Computed values

[HSE06] wurtzite AlN (space group P63mc), Ge on Al's site next to Ti on Al's site, charge +1, spin 1/2, about Cs symmetry, nucleus: Ge with 4 N at 1.86 to 1.89 Å, part of the defect, 3.24 Å from the atom with the most spin: CQ(⁷³Ge) = 10.1 MHz, EFG asymmetry parameter η = 0.85, atomic spin population (Voronoi partitioning) = 0.011 electrons, l = 0 projected spin population in the atom's PAW sphere = 0.005 electrons, net p-electron spin within the atom's projector augmented-wave sphere = 0.006 electrons
[r²SCAN on HSE06 geometries] rutile GeO2 (space group P42/mnm, tetragonal), Hg replacing Ge (HgGe), charge 0, spin 1, about D2h symmetry, nucleus: Ge with 6 O at 1.84 to 1.93 Å, 2.95 Å from the atom with the most spin, mean of 2 alike: CQ(⁷³Ge) = -26.4 MHz, atomic spin population (Voronoi partitioning) = -0.003 electrons